{"compound": "ordered Cs0.5Rb0.5KAuP", "space_group": "Pm", "method": "HSE06", "calculated density [g/cm^3]": 4.986, "average nearest-neighbor distance [angstrom]": 2.922, "lattice constant a [angstrom]": 6.254, "b-axis length [angstrom]": 6.440, "cell length c [angstrom]": 6.536, "∠(a, c) of the conventional cell [°]": 107.9}
{"compound": "pyrite-type iridium(IV) oxide", "method": "r2SCAN", "calculated density [g/cm^3]": 12.64, "average nearest-neighbor distance [angstrom]": 2.006, "lattice constant a [angstrom]": 4.902, "mean bond length between the Ir site and its 6 nearest neighbours [angstrom]": 2.006, "experiment": "IrO2 (tetragonal, P42/mnm): density 11.66 g/cm³"}
{"compound": "zincblende beryllium telluride", "system": "-2.25% [110] uniaxial strain", "method": "r2SCAN", "calculated density [g/cm^3]": 5.067, "average nearest-neighbor distance [angstrom]": 2.431, "shortest center-to-vertex distance in the Be coordination polyhedron [angstrom]": 2.431, "longest Be–X distance (X = first-shell neighbor) [angstrom]": 2.451, "average strain perpendicular to the loading direction [%]": 0.445, "experiment": "unstrained BeTe (zincblende, F-43m): density 5.09 g/cm³ (calculated (X-ray) density)"}
{"compound": "In4Pb3Sn", "space_group": "C222", "method": "PBEsol", "calculated density [g/cm^3]": 9.031, "average nearest-neighbor distance [angstrom]": 3.352, "average nearest-neighbor distance around Sn (CN = 12) [angstrom]": 3.382, "average nearest-neighbor distance around Pb (CN = 12) [angstrom]": 3.397}
{"compound": "Co2Ru3Ta", "space_group": "P-6m2", "method": "r2SCAN", "calculated density [g/cm^3]": 12.30, "average nearest-neighbor distance [angstrom]": 2.576, "lattice constant a [angstrom]": 2.716, "cell length c [angstrom]": 12.73, "mean bond length between the Ta site and its 12 nearest neighbours [angstrom]": 2.764}
{"compound": "HfV2Al4", "space_group": "I4/mmm", "method": "r2SCAN", "calculated density [g/cm^3]": 5.927, "average nearest-neighbor distance [angstrom]": 2.595, "lattice constant a [angstrom]": 6.539, "cell length c [angstrom]": 5.089, "average nearest-neighbor distance around Al (CN = 9) [angstrom]": 2.683}
{"compound": "Mo2N4TaW", "space_group": "Amm2", "method": "r2SCAN", "calculated density [g/cm^3]": 12.36, "average nearest-neighbor distance [angstrom]": 2.174, "lattice constant a [angstrom]": 2.865, "b-axis length [angstrom]": 5.758, "cell length c [angstrom]": 9.979, "average nearest-neighbor distance around Mo (CN = 6) [angstrom]": 2.205}
{"compound": "DyGeTe3", "space_group": "P-31m", "method": "rVV10", "calculated density [g/cm^3]": 6.004, "average nearest-neighbor distance [angstrom]": 2.722, "lattice constant a [angstrom]": 7.348, "cell length c [angstrom]": 7.310, "mean bond length between the Dy site and its 6 nearest neighbours [angstrom]": 3.152}